{"formula": "a-In–Ga–Zn–O with cation ratio In:Ga:Zn = 2:3:1", "case": "O atom (bonded to 1 In and 2 Ga; 3.21 Å from the defect) at an O vacancy (charge 0; the missing O was bonded to 1 In and 2 Ga; nearest metals In at 1.3 Å, Ga at 1.8 Å, Ga at 2.4 Å, In at 3.3 Å and Zn at 3.5 Å)", "xc": "HSE06 on r²SCAN geometries", "remark": "such values missed their lab check; a learned potential made the glass", "¹⁷O NMR quadrupolar coupling parameter C_Q [MHz]": 4.74}
{"formula": "oxygen-vacancy–fluorine complex near the interface of amorphous-SiO2-capped monolayer MoS2", "case": "in the amorphous SiO2, 1.8 Å away from interface 1", "xc": "HISS", "remark": "one site in one model; includes a wider rearrangement of the stack; the same calculation in HSE06 missed its lab check", "ε(+1/0) − E_VBM (monolayer MoS2) [eV]": 1.85}
{"formula": "a-InZnO (In:Zn = 5:1)", "case": "Zn atom (bonded to 4 O; 3.91 Å from the defect) at an O vacancy holding two H (charge +2; as one H on metal and a hydroxyl; the missing O was bonded to 3 In; nearest metals In at 2.0 Å, In at 2.3 Å, In at 2.7 Å, Zn at 2.8 Å and In at 3.5 Å)", "xc": "LAK on r²SCAN geometries", "remark": "such values missed their lab check; a learned potential made the glass", "⁶⁷Zn NQCC (C_Q) [MHz]": 19.7}
{"formula": "cubic zinc monosulfide", "case": "Ag_i", "xc": "G0W0@r²SCAN + r²SCAN relaxation energies", "remark": "a lower state may be missing; less sure for a partly filled d or f shell; the host's gap may be too narrow; not converged with the cell's size; not checked against measurements", "transition level ε(+1/-1) measured from the VBM [eV]": 3.46}
{"formula": "a-InGaO (In:Ga = 1:2)", "case": "In atom (bonded to 5 O; to 6 O without the defect; 3.90 Å from the defect) at interstitial H (charge -1; as H on metal; nearest metals Ga at 1.5 Å, Ga at 2.8 Å, Ga at 3.0 Å, Ga at 3.3 Å and In at 3.4 Å)", "xc": "r2SCAN", "remark": "such values missed their lab check, which had only other elements; a learned potential made the glass; usually not the lowest form at this charge", "¹¹⁵In NMR quadrupolar coupling parameter C_Q [MHz]": 299, "asymmetry ηQ of the quadrupole coupling tensor": 0.24}
{"formula": "trigonal Al3 Pd2", "sg": "P-3m1, No. 164", "case": "unsupported nanowire of diameter 1.2 nm with its axis along [2-1-10], made, 30-atom Al18Pd12 repeat unit, axial transport at 300 K", "xc": "r2SCAN", "remark": "not checked against measurements", "conductance in the ballistic limit (Fermi energy shifted by -0.2 eV) [G₀]": 6.48, "conductance in the ballistic limit (Fermi energy shifted by -0.1 eV) [G₀]": 6.57, "conductance in the ballistic limit (Fermi energy shifted by +0.1 eV) [G₀]": 7.38, "conductance in the ballistic limit (Fermi energy shifted by +0.2 eV) [G₀]": 7.55}
{"formula": "short-circuited W(110)/ZrO2(001)/W(110) capacitor with a polar Pca2_1 film", "case": "8 cation planes thick, bcc W strained to fit the film, abrupt single-domain model, polarization counted from cubic fluorite, with 1/2 O added and 1/2 H added for each outermost cation at its top interface, polarized toward the top interface, planes counted from the interface that the polarization points away from", "xc": "r²SCAN+rVV10", "remark": "not checked against measurements", "electronic density of states D(EF) in cation layer 7 [per eV per cation]": 0.0057, "electronic density of states D(EF) in cation layer 8 [per eV per cation]": 0.079}
{"formula": "zinc blende ZnO with Na on 25% of the cation sites and In on 25% of the cation sites", "case": "stress-free, one quasi-random Zn24Na12In12O48 cell", "xc": "r²SCAN+rVV10", "Q_Bader(Zn), mean [e]": 1.26, "Q_Bader(In), mean [e]": 1.80, "Q_Bader(Na), mean [e]": 0.85, "Q_Bader(O), mean [e]": -1.29}
{"formula": "Nb2N", "sg": "P-31m", "case": "La on Nb's site, rich limits set by the pure elements or spontaneous vacancies, ignoring other compounds", "xc": "r2SCAN", "remark": "not checked against measurements", "defect formation energy of dissolved La, Nb-rich chemical potentials, bulk La reference [eV]": 2.77, "defect formation energy of dissolved La, N-rich chemical potentials, bulk La reference [eV]": 1.19}
{"formula": "theta-aluminum(III) oxide", "sg": "C2/m, No. 12", "case": "N_O–Mg_Al complex, charge +1, spin 1/2, on the O site with 3 Al at a mean 1.83 Å and the Al site with 6 O at a mean 1.93 Å, about C1 symmetry, nucleus: O with 3 Al at 1.73 to 1.87 Å, 2.71 Å from the atom with the most spin", "xc": "r²SCAN on HSE06 geometries", "quadrupolar coupling constant χ of oxygen-17 [MHz]": 3.61, "spin density integrated over the atom's Voronoi cell [electrons]": 0.025}
{"formula": "hafnium zirconate", "sg": "Pc, No. 7", "case": "Al_Zr, overall spin moment 1 μB when the defect charge is 0, 0 μB when it is -1", "xc": "DD-r²SCAN", "remark": "the same atoms are lower as another defect", "transition level ε(0/-1) measured from the VBM [eV]": 1.46, "transition level ε(0/-1) measured down from the CBM [eV]": 4.87}
{"formula": "wurtzite ZnO", "sg": "P63mc", "case": "Ag on Zn's site next to a vacancy of Zn, charge -2, spin 1/2, about Cs symmetry, nucleus: O with 4 Zn at 1.95 to 1.98 Å, 4.75 Å from the atom with the most spin, mean of 2 alike", "xc": "DD-PBE0 on HSE06 geometries", "quadrupolar coupling constant χ of oxygen-17 [MHz]": 0.53, "spin density integrated over the atom's Voronoi cell [electrons]": 0.007}
{"formula": "the aqueous cleavage of the Ge-Si bond of Ge(OH)2-Si on an edge of a ten-atom cage cut from silicon and capped with H, as on a (100) face, with Si elsewhere (a cluster model of SiGe) by F⁻", "case": "3 further explicit waters, etchant at 1 mol/L, associative path", "xc": "ωB97M-V/C-PCM//B3LYP-D4", "remark": "this method missed its lab check; the change with temperature is unreliable; ωB97M-V's barriers for Ge and SiGe are far above those from measured etch rates", "base-10 logarithm of the per-bond Eyring rate in s⁻¹ at 80 °C and an etchant concentration of 1 mol L⁻¹": -4.7}
{"formula": "amorphous In-Ga-Zn oxide (In:Ga:Zn = 3:2:1)", "case": "O atom (neighbours Ga at 1.88 Å (which has 4 O), Ga at 2.01 Å (5 O), In at 2.13 Å (5 O), In at 2.45 Å (5 O); 3.39 Å from the defect) at an O vacancy (charge 0; the missing O was bonded to 1 In, 1 Ga and 2 Zn; nearest metals In at 1.7 Å, Zn at 1.9 Å, Zn at 2.2 Å, Ga at 2.6 Å and In at 3.6 Å)", "xc": "r²SCAN with a full core hole", "remark": "such values missed their lab check; a learned potential made the glass; includes a lasting rearrangement of the glass", "ΔE_onset (O K-edge XAS, relative to the same atom without the defect) [eV]": -0.15, "centre-of-gravity shift of the O K-edge absorption spectrum with respect to the same atom in the defect-free cell [eV]": 0.19}
{"formula": "3C-carborundum", "case": "Co_C, 1×10²⁰ defects per cm³, +2 charge state, spin 1/2, Co relaxed to an interstitial-like position next to its vacated site, excluding scattering by free carriers", "xc": "HSE06 (partly with r²SCAN force constants) + T-matrix and Boltzmann transport", "remark": "the same calculation in r2SCAN missed its lab check on dopants that give free carriers; the defect's scattering is probably a little low; leaves out scattering by the defect's spin or reorientation; may not be converged in the phonon mesh; from a small supercell, whose images affect the defect strongly; rough, as a distortion around the defect is nearly unstable", "κL (300 K, boundary MFP 20 nm) [W/m-K]": 26.9, "κL (300 K, boundary MFP 100 nm) [W/m-K]": 50.4, "κL (300 K, boundary MFP 1000 nm) [W/m-K]": 70.3}
{"formula": "polar o-HfO2 co-doped on the cation sublattice with Y (6.25%) and V (6.25%)", "case": "σ = 0, Hf28Y2V2O64 SQS (one configuration), homogeneous P reversal through P4_2/nmc", "xc": "HSE06 on r²SCAN+rVV10 geometries", "remark": "the tetragonal structure is distorted", "theoretical electronic band gap (at the transition state) [eV]": 3.53}